HSE06-D3(BJ)//r2SCAN+rVV10 with a ωB97M-V cluster correction predicts that the reaction H(g) + Cl* → HCl(g) (abstraction by a radical) at a surface Si atom on Cl-terminated Si(001)-(2×1) under −1.5% in-plane strain (2.29 nm² surface cell) (remark: not checked against measurements) has an adsorption energy of the reactant before it reacts (negative values mean binding) of 0.02 eV, an energy change on going from the separated reactants to the separated products of -0.29 eV, a reaction energy excluding product desorption (separated reactants to adsorbed products) of -0.53 eV and a ΔE_des of the gaseous product of 0.24 eV.